First-principles data

Calculations on RbZn2BO3H2 [R32] (using the RbZn2BO3F2 cell parameters) with AM05 yield a CBM effective mass of 0.64 m_0.
With GLLB-SC, we obtain for SnZrSe4 [I-4] (+2% equibiaxial strain in (001)) a CBM effective mass of 0.64 m_0.
Calculations on Ga3AlO6 [Cm] (-0.8% uniaxial strain along [010]) with PBEsol+D3 yield a CBM effective mass of 0.26 m_0.
With r2SCAN, we obtain for 2H-WSSe a CBM effective mass of 0.47 m_0.
Calculations on Sn3Ge3N8 [P-6] with PBE yield a CBM effective mass of 0.15 m_0.
With PBE, we obtain for GaAl2As3 [I-4m2] ([001] axis strained uniaxially by +2%) a CBM effective mass of 0.09 m_0.
Calculations on ordered Ge1.5Si1.5N4 [C2] ([100] axis strained uniaxially by -1%) with PBE yield a CBM effective mass of 0.35 m_0.
With r2SCAN, we obtain for K4SbVO6 [P3] a CBM effective mass of 1.66 m_0.
Calculations on MgTe [F-43m] with PBE+D3(BJ) yield a CBM effective mass of 0.16 m_0.
With r2SCAN, we obtain for TaNbO5 [P2/m] (+2.25% shear deformation between [001] and [010]) a CBM effective mass of 0.72 m_0.
Calculations on Pb3HfSn2O9 [Cmmm] (using the Pb3HfTi2O9 cell parameters) with r2SCAN (remark: doubtful) yield a CBM effective mass of 0.30 m_0.
With PBEsol, we obtain for SnSi2O6 [C222] (at 4 GPa) a CBM effective mass of 0.62 m_0.
Calculations on NaAgCl2 [Amm2] with PBE yield a CBM effective mass of 0.32 m_0.
Calculations on BiSbO4 [Cmmm] (biaxially strained by +1.6% in the (001) plane, cell otherwise fixed) with r2SCAN+SOC (remark: doubtful) yield a CBM effective mass of 0.36 m_0.
Calculations on InGaAlAs3 [Cm] (Cm site ordering, fraction of unlike pairs = 57%) with LDA yield a CBM effective mass of 0.04 m_0.
With PBE, we obtain for B2Te5 [I4/m] (remark: doubtful) a CBM effective mass of 0.41 m_0.